Calculated properties

According to transition-state theory on r²SCAN+rVV10 (no better than guessing on published processes), the initial uptake of dicarbonyl(cyclopentadienyl)(ethyl)ruthenium with no inhibitor on native oxide on Co (wurtzite CoO(0001), 5.7 bridging OH nm⁻²) versus amorphous SiO2 (4.1 OH nm⁻²) (precursor at 10 Pa) (remark: this method missed its lab check on sticking probabilities; first steps on ideal surfaces, not a film's selectivity; one patch of a glass that a learned potential made; the slab has a lower form; this approach missed its lab check on selectivity; uptake on SiO2 is rough) has a log10(rate on oxidised Co / rate on SiO2) at 150 °C of -4.7, a log10(rate on oxidised Co / rate on SiO2) at 250 °C of -3.9 and a log10(rate on oxidised Co / rate on SiO2) at 350 °C of -3.4. At the ωB97M-V//r²SCAN+rVV10 level, the reaction O-H* + InMe3 → O-InMe2* + CH4 (InMe3 = trimethylindium) at a full inhibitor layer of (dimethylamino)trimethylsilane (bound by SiMe3(NMe2) + H* → SiC3H9* + C2H7N; 2.5 per nm²), less one molecule per cell, on a-HfO2 with an OH site density of 6.7 sites/nm² (1.19 nm² cell) (remark: not checked against measurements; one patch of a glass that a learned potential made) shows a transition-state energy relative to the separated reactants of -0.26 eV, a ΔE‡ (from the adsorbed state) of 1.06 eV, a ΔE‡ shift of the TS level by the inhibitor (inhibited − uninhibited, best site on each) of 0.33 eV, a ΔE_rxn (separated reactants → adsorbed products) of -1.06 eV and a ΔE_rxn (separated reactants → separated products) of -2.00 eV. According to transition-state theory on rev-vdW-DF2//r²SCAN+rVV10, bis(cyclopentadienyl)ruthenium adsorbed on alpha-cristobalite SiO2(101) with 4.9 surface hydroxyls per nm² present as single silanols (1.63 nm² cell) (remark: not checked against measurements) has an activation energy for molecular desorption from the Arrhenius equation at 250 °C of 0.57 eV, a log10 of the rate coefficient for molecular desorption in s⁻¹ at 150 °C of 9.7, a log10 of the rate coefficient for molecular desorption in s⁻¹ at 250 °C of 11.1, a log10 of the rate coefficient for molecular desorption in s⁻¹ at 350 °C of 11.9 and a log10 of the rate coefficient for molecular desorption in s⁻¹ at 450 °C of 12.5. At the transition-state theory on rev-vdW-DF2//r²SCAN+rVV10 level, the reaction [C2H5S]* + Ru(EtCp)2 → EtCp* + [C2H5S]Ru(EtCp) (Ru(EtCp)2 = bis(ethylcyclopentadienyl)ruthenium) at a full inhibitor layer of ethanethiol (bound by EtSH → C2H5S* + ½ H2; 5.0 per nm²), less one molecule per cell, on bare TiN(100) (1.78 nm² cell, gas at 10 Pa) (remark: not checked against measurements; from a constrained structure, not a true saddle; with estimated vibrations) shows a log₁₀ of the net reaction rate per surface site (s⁻¹) at 150 °C, side reactions ignored of -27.5, a log₁₀ of the net reaction rate per surface site (s⁻¹) at 250 °C, side reactions ignored of -21.6 and a log₁₀ of the net reaction rate per surface site (s⁻¹) at 350 °C, side reactions ignored of -17.6. According to optB88-vdW//r²SCAN+rVV10, the reaction RuO4 → RuO3* + O* on Cl-covered Cu(100) (θ = 0.5 ML, fourfold hollow, c(2×2)) (1.01 nm² cell) (remark: not checked against measurements; other bonds change too) has an adsorbed-product state energy with respect to the isolated reactants (with annealing of the surface) of -0.13 eV. At the HSE06-D3(BJ)//r²SCAN+rVV10 level, the reaction MoO2(acac)2 → MoO2(acac)* + acac* (opening one of the surface's Si-Si bonds; MoO2(acac)2 = bis(acetylacetonato)dioxomolybdenum) on Si(100)-(2×1), with one H on each dimer atom (2.36 nm² cell) (remark: not checked against measurements) shows a ΔE_rxn (separated reactants → adsorbed products) of -0.96 eV. According to transition-state theory on r²SCAN+rVV10 (no better than guessing on published processes), the initial uptake of tetrakis(dimethylamido)hafnium with no inhibitor on bare W(110) versus hydroxylated hexagonal La2O3(0001), with 10.0 OH per nm² (precursor at 10 Pa) (remark: this method missed its lab check on sticking probabilities; first steps on ideal surfaces, not a film's selectivity; the slab has a lower form; this approach missed its lab check on selectivity; uptake on W(110) may be too high) has a log10 of the relative uptake rate on W(110) versus La2O3 at 150 °C of 0.0, a log10 of the relative uptake rate on W(110) versus La2O3 at 250 °C of 0.0 and a log10 of the relative uptake rate on W(110) versus La2O3 at 350 °C of 0.0. At the transition-state theory on r²SCAN+rVV10 level, the reaction HfCpCl3 → Hf(C5H5)Cl2* + Cl* (HfCpCl3 = trichloro(cyclopentadienyl)hafnium) at a full inhibitor layer of bis(dimethylamino)dimethylsilane (bound by SiMe2(NMe2)2 → SiC6H17N2* + ½ H2; 1.9 per nm²) on clean Ru(0001) (1.57 nm² cell, gas at 10 Pa) (remark: not checked against measurements; from a constrained structure, not a true saddle; the inhibitors move aside, over an unknown barrier; the top may be a constrained point on the way into the layer; with estimated vibrations) shows a log₁₀ of the net reaction rate per surface site (s⁻¹) at 150 °C, side reactions ignored of -8.6, a log₁₀ of the net reaction rate per surface site (s⁻¹) at 250 °C, side reactions ignored of -7.3 and a log₁₀ of the net reaction rate per surface site (s⁻¹) at 350 °C, side reactions ignored of -6.4. According to rev-vdW-DF2//r²SCAN+rVV10, the reaction MoCl5 → MoCl4* + Cl* at a full inhibitor layer of (dimethylamino)dimethyl(3,3,3-trifluoropropyl)silane (bound by SiMe2(C2H4CF3)(NMe2) → SiC6H13NF3* + CH3*; 1.3 per nm²), less one molecule per cell, on bare W(110) (1.48 nm² cell) (remark: not checked against measurements; a higher saddle may lie on the way; an unconfirmed saddle) has a transition-state energy relative to the separated reactants of -5.66 eV, a ΔE‡ (from the adsorbed state) of 0.22 eV and a ΔE‡ shift of the TS level by the inhibitor (inhibited − uninhibited, best site on each) of 0.47 eV. According to transition-state theory on rev-vdW-DF2//r²SCAN+rVV10, bis(ethylcyclopentadienyl)ruthenium adsorbed on a full inhibitor layer of aniline (bound by aniline + OH* → C6H6N* + H2O; 2.7 per nm²) on amorphous MoO3 with 4.1 OH per nm² (a model of molybdenum's native oxide) (1.46 nm² cell) (remark: not checked against measurements; one patch of a glass that a learned potential made; with estimated vibrations) has an activation energy for molecular desorption from the Arrhenius equation at 250 °C of 0.71 eV, a log10 of the rate coefficient for molecular desorption in s⁻¹ at 150 °C of 9.7, a log10 of the rate coefficient for molecular desorption in s⁻¹ at 250 °C of 11.4 and a log10 of the rate coefficient for molecular desorption in s⁻¹ at 350 °C of 12.5. At the r²SCAN+rVV10 level, H2 adsorbed on β-Si3N4(0001) with 6.0 OH and 6.0 NH per nm², carrying the product of O-H* + RuCpEt(CO)2 → O-Ru(C5H5)(CO)2* + C2H6 (1.50 nm² cell) (remark: the slab has a lower form) shows a change in the cell's dipole moment on adsorption (positive if its positive end points outward) of -0.01 e Å, a zero-point energy correction to the adsorption energy of 0.06 eV and a harmonic-limit adsorption entropy at 250 °C, 1 bar of -74 J/(mol K). According to transition-state theory on rev-vdW-DF2//r²SCAN+rVV10, the reaction O-H* + Ru(EtCp)2 → O-Ru(EtCp)* + EtCpH (Ru(EtCp)2 = bis(ethylcyclopentadienyl)ruthenium) at a full inhibitor layer of aniline (bound by aniline + OH* → C6H6N* + H2O; 4.3 per nm²), less one molecule per cell, on amorphous InGaZnO4 with 6.9 OH per nm² (1.16 nm² cell, gas at 10 Pa) (remark: not checked against measurements; a spectator ligand has slipped on or left its metal; an upper limit; from a constrained structure, not a true saddle; one patch of a glass that a learned potential made; the slab has a lower form; with estimated vibrations) has a log10 of the rate constant of the reverse reaction in s⁻¹ at 250 °C of 11.9 and a log10 of the fraction of impinging molecules that react at 250 °C of -31.9. At the r²SCAN+rVV10 level, the reaction O-[C3H9Si]* + MoCl5 → O-MoCl4* + [C3H9Si]Cl at a full inhibitor layer of (dimethylamino)trimethylsilane (bound by SiMe3(NMe2) + H* → SiC3H9* + C2H7N; 2.8 per nm²) on ZnO(0001) (wurtzite, hydroxylated, bridging OH 5.6/nm²) (1.44 nm² cell) (remark: a surface atom is drawn up, over an unknown barrier; may be too low, as electrons probably enter the slab's coarsely sampled conduction band; other bonds change too; the polar slab has an unscreened field) shows a partial charge of the reacting O atom at the transition state from Bader analysis of -1.07 e, a partial charge of the reacting Si atom at the transition state from Bader analysis of 2.94 e, a partial charge of the reacting Mo atom at the transition state from Bader analysis of 2.23 e and a partial charge of the reacting Cl atom at the transition state from Bader analysis of -0.60 e. According to transition-state theory on optB88-vdW//r²SCAN+rVV10, the reaction [C8H17O3P]H* + MoO2Cl2 → [C8H17O3P]MoO2Cl* + HCl at a full inhibitor layer of octylphosphonic acid (bound by OctPO3H2 → OctPO3H2*; 4.5 per nm²) on amorphous Al2O3 with 7.2 OH per nm² (1.11 nm² cell, gas at 10 Pa) (remark: not checked against measurements; from a constrained structure, not a true saddle; one patch of a glass that a learned potential made; the constraint may raise the top; the products lie above the transition state; the reference layer relaxed to a lower form; the slab has a lower form; with estimated vibrations) has an Arrhenius activation energy at 400 °C, relative to the adsorbed state of 1.51 eV, a lg(k/s⁻¹) for the reaction starting from the adsorbed state, 400 °C of 1.1 and a log10 of the fraction of impinging molecules that react at 400 °C of -12.7. According to rev-vdW-DF2//r²SCAN+rVV10, the reaction MoOF3* + H2 → MoHOF2* + HF on amorphous Ta2O5 with 4.7 OH per square nanometre, following O-H* + MoOF4 → O-MoOF3* + HF (1.27 nm² cell) (remark: not checked against measurements; one patch of a glass that a learned potential made; the precursor's own reaction is doubtful; the slab has a lower form) has a ΔE_rxn (separated reactants → adsorbed products) of 1.12 eV, a ΔE_rxn (separated reactants → separated products) of 1.45 eV and a desorption energy E_des of the gas-phase product of 0.34 eV. According to transition-state theory on rev-vdW-DF2//r²SCAN+rVV10, the reaction HfCl4 → HfCl3* + Cl* (opening one of the surface's Si-Si bonds) on Si0.5Ge0.5(100) surface with each dimer's Si bearing OH and its Ge bearing H, on alternate sides of the dimer row (1.22 nm² cell, gas at 10 Pa) (remark: this method missed its lab check on sticking probabilities; a lower path may exist; one random arrangement of the alloy; the product can fall back, so it assumes a further step that takes 1 s; with estimated vibrations) has a log₁₀ of the net reaction rate per surface site (s⁻¹) at 150 °C, side reactions ignored of -29.1, a log₁₀ of the net reaction rate per surface site (s⁻¹) at 250 °C, side reactions ignored of -26.1, a log₁₀ of the net reaction rate per surface site (s⁻¹) at 350 °C, side reactions ignored of -24.1 and a log₁₀ of the net reaction rate per surface site (s⁻¹) at 450 °C, side reactions ignored of -22.6. At the transition-state theory on HSE06-D3(BJ)//r²SCAN+rVV10 (no better than guessing on published processes) level, the initial uptake of tricarbonyl(trimethylenemethane)ruthenium with no inhibitor on H/Si(100)-(2×1) (1 H per dimer atom) vs a-SiO2 (OH density 4.1 nm⁻²) (precursor at 10 Pa) (remark: r2SCAN+rVV10 missed its lab check on sticking probabilities; first steps on ideal surfaces, not a film's selectivity; one patch of a glass that a learned potential made; the limits are for a further step that takes 1 s or no time; the reference surface relaxed to a lower form; the slab has a lower form; this approach missed its lab check on selectivity; uptake on H-terminated Si is rough) shows an upper limit of the log10 uptake rate ratio, H-terminated Si vs. SiO2, at 350 °C of -1.8.